Computed values

- reactant complex of the gas-phase ligand exchange Ti(N(CH3)2)4 + Al(CH3)2Cl → Ti(N(CH3)2)3Cl + Al(N(CH3)2)(CH3)2, singlet: ωB97X-D3(BJ) Al–N separation for the bond created by the reaction 1.97 Å, Al–N Mayer BO (bond made in the reaction) 0.51